SiC [P63mc, hexagonal], S on C's site at the Si core of the basal 90° Shockley partial, 4H polytype, Burgers vector 1/3⟨1-100⟩, line along ⟨11-20⟩, glide plane (0001), core structure: glide set, with the single-period reconstruction, one defect per 12.3 Å of line by HSE06 on r²SCAN geometries (remark: the same calculation in r2SCAN missed its lab check in Si) => Eb to the dislocation (q = +2, Eb > 0 attractive) 1.26 eV
GaAs [F-43m, cubic], interstitial Zn at the Ga core of the Lomer edge dislocation, Burgers vector 1/2⟨110⟩, line along ⟨110⟩, glide plane (001), core structure: 5/7 ring, one defect per 16.0 Å of line by r2SCAN (remark: this method missed its lab check in Si; may be much too strong, as the cell's other dislocations add to the shear; the clean dislocation would itself be charged; includes the potential of a charged line, which depends on the cell; the crystal between the cell's cores is strongly sheared) => Eb to the dislocation (q = +2, Eb > 0 attractive) 1.42 eV
Si [Fd-3m, cubic], interstitial Cl at the perfect screw dislocation, Burgers vector 1/2⟨110⟩, line along ⟨110⟩, core structure: glide set, reconstructed with a double period, one defect per 15.4 Å of line by r2SCAN (remark: this method missed its lab check) => Eb to the dislocation (q = +1, Eb > 0 attractive) 2.78 eV
InP [F-43m, cubic], O on P's site at the P core of the 90° Shockley partial, Burgers vector 1/6⟨112⟩, line along ⟨110⟩, glide plane (111), core structure: glide set, with the double-period reconstruction, one defect per 16.7 Å of line by HSE06 on r²SCAN geometries (remark: the same calculation in r2SCAN missed its lab check in Si; includes the potential of a charged line, which depends on the cell) => defect–dislocation interaction energy, attraction counted as positive, Fermi energy 0.55 eV above the valence band edge 0.87 eV, defect–dislocation interaction energy, attraction counted as positive, Fermi energy 1.35 eV above the valence band edge 2.26 eV